Simulation summary

ScNb2Mo (Immm, no. 71) / PET-MAD-S 1.6 (machine-learned potential) / shear modulus (VRH average) 53.54 GPa / Young's modulus (Voigt–Reuss–Hill average) 140.8 GPa / VRH Poisson's ratio 0.315 / longitudinal wave speed c_L in a polycrystal 5.205 km/s / v_t (polycrystal) 2.705 km/s / Debye temperature derived from elastic moduli 340.6 K
Mg3Sb2 (P-3m1), +0.5% uniaxial strain along [0001] / r2SCAN meta-GGA (remark: doubtful) / c-axis κ_lat at 300 K 1.567 W/m-K [measured: unstrained Mg3Sb2 (P-3m1): thermal conductivity 1.4 W/(m K) (300 K)]
Al3B3As4Sb2 (P3m1) / GGA-PBEsol / atomic volume 19.6 Å³ per atom
ordered PbS0.4Se0.4Te0.2 (R3m, no. 160) / HISS (remark: without LO-TO splitting) / maximum zone-center phonon frequency (no LO-TO splitting) 230 cm^-1
Os2B3 (P63/mmc, no. 194) / HSE06 hybrid DFT / enthalpy of formation -0.32 eV atom⁻¹
ordered Cd0.5Zn0.5Te (Pmc21, no. 26), applied [100]–[001] shear of +4.5% / rev-vdW-DF2 / theoretical bandgap energy 0.70 eV
ScNbS4 (P2/c, no. 13) / PET-MAD-S 1.6 (machine-learned potential) / min. optical phonon freq. at Γ (imag. as negative) 87.98 cm^-1
Cs2KZrOH5 (I4mm, no. 107), +0.5% axial strain in the [100] direction / GGA-PBEsol / theoretical bandgap energy 1.59 eV
CoNi5 (P-6m2, no. 187) / revTPSS (remark: doubtful: it includes the strain energy of another functional's geometry) / enthalpy of formation 0.02 eV atom⁻¹
Rb2SiP2 (Ibam, no. 72) / r2SCAN+D3(BJ) / directional harmonic mean hole mass ⟨1/m_h*⟩⁻¹ 0.852 m0
CdAgCu (I4mm) / r2SCAN+D3(BJ)-ATM (remark: doubtful) / ⟨v_F⟩ 13.02 10⁵ m/s
scheelite-type SrMoO4 (I41/a, no. 88) / HSE06 hybrid DFT / theoretical smallest valence-to-conduction band gap at the same k-point 5.221 eV
pyrochlore Y2Hf2O7 (Fd-3m, no. 227) / r2SCAN+D3(BJ) / static relative permittivity 33.1
Sr3SnS4 (Pmm2, no. 25), at 6 GPa / GGA-PBEsol / atomic volume 23.7 Å³ per atom
NaMgHgSb (F-43m, no. 216) / r2SCAN+rVV10 / atomic volume 23.6 Å³ per atom
NaLi2BiCl6 (R3) / GGA-PBEsol (remark: without LO-TO splitting) / maximum zone-center phonon frequency (no LO-TO splitting) 275 cm^-1
Sc3InO (Pm-3m, no. 221) / DFT-LDA (remark: without LO-TO splitting) / maximum zone-center phonon frequency (no LO-TO splitting) 497 cm^-1
AuInTe4 (C2/m, no. 12), (001) plane strained biaxially by -1.5% / optB86b-vdW / N(E) within ~0.2 eV of E_F 0.497 states/eV per atom
Mn2NiPt9 (P-3m1, no. 164) / r2SCAN meta-GGA / enthalpy of formation -0.37 eV atom⁻¹
HfTi2S6 (C2/m, no. 12) / rVV10 / atomic volume 20.7 Å³ per atom
SnPb7Si4 (P1, no. 1) / r2SCAN meta-GGA / atomic volume 30.6 Å³ per atom
PbGeTe4 (I422, no. 97) / DFT-LDA / atomic volume 29.3 Å³ per atom
orthorhombic BaTiO3 / HSE06 hybrid DFT / theoretical bandgap energy 3.74 eV [measured: BaTiO3 (tetragonal, P4mm): band gap 3.2 eV]
Zn2GaAl2 (P2/m) / GGA-PBEsol (remark: doubtful: it relaxed to a cell whose proportions differ from the given one's by over 8%) / min. optical phonon freq. at Γ (imag. as negative) -34.90 cm^-1